| Formula | Space group | Theory | Result |
|---|---|---|---|
| tetragonal Hf₂BaAs₂ | I4/mmm, tetragonal | optB86b-vdW | formation energy per atom -0.85 eV/atom |
| tetragonal Sr₂Cs₂SbAs | P4mm, tetragonal | r2SCAN | softest optical mode frequency at q = 0 (negative if unstable) 28.60 cm⁻¹; directionally averaged lattice thermal conductivity κ_L at 300 K 0.729 W m-1 K-1; lattice thermal conductivity perpendicular to the c axis at 300 K 0.861 W m-1 K-1; κ_L along the c axis at 300 K 0.464 W m-1 K-1; isotropic average of the lattice thermal conductivity tensor at 300 K in the absence of isotopic disorder 0.730 W m-1 K-1 |